Computed values

When LiAgSr<sub>2</sub>As<sub>2</sub> [P-4m2] is calculated with PBEsol (remark: doubtful: the gap is so narrow that the bands may be crossed or inverted), the theoretical band-gap energy is 0.1 eV. When LaZnAl [Imm2] (biaxial ε<sub>∥</sub> = +2%, (001) plane) is calculated with r2SCAN (remark: without LO-TO splitting), the highest phonon wavenumber at q = 0 (without LO–TO splitting) is 260 cm⁻¹. We ran r2SCAN on CdGa4As4Te [R3m] and found that its V/N is 25 Å^3/atom. We ran PBEsol on Ta<sub>7</sub>Al [Cmmm] and found that its K<sub>0</sub> is 193 GPa. We ran GW (G0W0 from r²SCAN) on AlSiP [P3m1] ([0001] axis strained uniaxially by -3%) and found that its theoretical direct gap E<sub>g</sub>,dir is 2.493 eV. When NbHf<sub>2</sub>SiC<sub>4</sub> [P3m1] is calculated with HISS (remark: without LO-TO splitting), the highest phonon wavenumber at q = 0 (without LO–TO splitting) is 742 cm⁻¹. When Sc<sub>2</sub>IrNi<sub>3</sub> [R-3m] is calculated with SOGGA11, the DOS within ~0.2 eV of E<sub>F</sub> is 1.046 states/eV per atom. We ran LDA on K<sub>2</sub>Li<sub>2</sub>SeTe [P4mm] and found that its K<sub>0</sub> is 27 GPa. We ran PET-OMAD-S (machine-learned potential) on CaAgI<sub>5</sub>Br [P1] (same cell size and shape as SrAgI<sub>5</sub>Br) (remark: without LO-TO splitting) and found that its highest phonon wavenumber at q = 0 (without LO–TO splitting) is 169 cm⁻¹. When AgAlS<sub>2</sub> [R-3m] ([1-100] axis strained uniaxially by -3.6%) is calculated with MACE-MPA-0 (machine-learned potential), the total energy per atom referenced to zero strain is 5.840 meV/atom and the σ<sub>uniaxial</sub> (tensile > 0) is -2.421 GPa. We ran GAM on Cs2AgTlF6 [Fm-3m] and found that its formation energy is -2.2 eV per atom. We ran r2SCAN on Ba<sub>3</sub>Sr<sub>3</sub>As<sub>2</sub>PBr<sub>3</sub> [Cm] and found that its theoretical density is 4.257 g/cc, its average nearest-neighbor distance is 3.167 Å, its length of lattice vector a is 8.030 Å, its length of lattice vector b is 13.91 Å, its cell parameter along the c axis is 8.108 Å and its lattice angle β of the conventional cell is 109.3 degrees.